| Crystal | Space group | Case | Functional | Density of states N(E) averaged over approximately EF ± 0.2 eV [states/eV per atom] | ρ × λ (directional average) [10⁻¹⁶ Ω m²] |
|---|---|---|---|---|---|
| LaTiC | #59 | lattice fixed to that of LaScC | DFT-r2SCAN | 1.000 | 17.61 |